Calculated properties

crystal  symmetry  case  method  result
YRhC2  Amm2, no. 38  under uniaxial strain of +1% in the [010] direction  r²SCAN  cell parameter a 3.515 Å; cell length b 4.712 Å; unit-cell parameter c 6.454 Å; theoretical density 6.704 g/cm³; mean nearest-neighbour distance 1.870 Å; shortest Rh nearest-neighbour distance 2.070 Å
ordered In0.8Ga0.2P0.8Sb0.2  Imm2, no. 44  P = 3 GPa  HSE  cell parameter a 4.135 Å; cell length b 4.136 Å; unit-cell parameter c 29.41 Å; theoretical density 5.114 g/cm³; mean nearest-neighbour distance 2.509 Å; shortest Sb nearest-neighbour distance 2.719 Å
NiCuP2  P-3m1, no. 164  -  r²SCAN  cell parameter a 3.546 Å; unit-cell parameter c 4.877 Å; theoretical density 5.759 g/cm³; mean nearest-neighbour distance 2.325 Å; avg. distance from Ni to its 8 NNs 2.325 Å
ordered Cs0.5Rb0.5H2N  Pm, no. 6  (001) biaxial strain, ε = -3%  r²SCAN  cell parameter a 4.850 Å; cell length b 3.975 Å; unit-cell parameter c 6.674 Å; theoretical density 3.259 g/cm³; mean nearest-neighbour distance 1.502 Å; shortest H nearest-neighbour distance 1.024 Å